[GFN1-xTB (tight binding)] Ga3PAs2 in C2/m: V/N = 19 Å^3/atom